DFT results

Calculations on ordered Nb2Sn0.5Ge0.5B (space group No. 187) with DFT-r2SCAN yield a density of states at the Fermi level of 0.53 per eV per atom.
Calculations on Ca2Pd4Ga3Sn (space group P-4m2) with DFT-r2SCAN yield a density of states at the Fermi level of 0.47 per eV per atom.
With DFT-r2SCAN, we obtain for Zr3NbFe4 (space group No. 123) a density of states at the Fermi level of 0.55 per eV per atom.
With DFT-r2SCAN, we obtain for TiFeNi6 (space group No. 123) a density of states at the Fermi level of 0.59 per eV per atom.
With DFT-r2SCAN, we obtain for Mg2Cu3Zn (space group No. 194) a density of states at the Fermi level of 0.34 per eV per atom.
Calculations on Mg8Ga2Ge (space group No. 12) with DFT-r2SCAN yield a density of states at the Fermi level of 0.28 per eV per atom.
Calculations on ScCo4Ga8 (space group No. 139) with DFT-r2SCAN yield a density of states at the Fermi level of 0.59 per eV per atom.
With DFT-r2SCAN, we obtain for MgRu2Ge2 (space group No. 127) a density of states at the Fermi level of 0.35 per eV per atom.